Formula & Symmetry & Functional & Remark & m$_{e}$* [m₀] \\
\hline
InAl4P4As & R3m & TASK & - & 0.33 \\
Na$_{4}$H$_{4}$TeS$_{3}$ & P1, No. 1 & DFT-PBEsol & - & 0.26 \\
ZnHfN2 & R-3m & GLLB-SC & - & 0.59 \\
ordered MgAl$_{0.75}$Ga$_{0.25}$AsO & P1, No. 1 & DFT (r2SCAN) & - & 0.23 \\
ordered Cs$_{0.5}$Rb$_{0.5}$HCl$_{2}$ & I422, No. 97 & DFT (r2SCAN) & - & 0.44 \\
Zn$_{3}$SnS$_{4}$ & I$\bar{4}$2m, No. 121 & DFT-PBEsol & - & 0.49 \\
Li$_{2}$HfI$_{6}$ & P$\bar{3}$1m, No. 162 & r²SCAN+D3(BJ) & doubtful & 1.94 \\
CdTiSeO$_{6}$ & P312, No. 149 & DFT (r2SCAN) & - & 0.46 \\
OsRuFe$_{2}$P$_{8}$ & C2/m, No. 12 & DFT (r2SCAN) & - & 1.33 \\
Rb2ZrCl2I4 & C2/m & DFT-PBEsol & doubtful & 1.30 \\
Mg2CdZnSe4 & Pmm2 & hybrid DFT (HSE06) & - & 0.17 \\
Rb$_{2}$Cd$_{2}$OSe$_{2}$ & C2/m, No. 12 & DFT-PBEsol & - & 0.19 \\
InBi$_{2}$AsTa$_{4}$O$_{16}$ & P1, No. 1 & DFT-PBEsol & doubtful & 2.29 \\
HgMg$_{2}$S$_{2}$Se & R3m, No. 160 & r²SCAN+D3(BJ)-ATM & - & 0.16 \\
RbY2AgS4 & P-6m2 & DFT (r2SCAN) & - & 0.71 \\
AlY$_{2}$LuO$_{6}$ & P3m1, No. 156 & DFT-PBEsol & - & 0.49 \\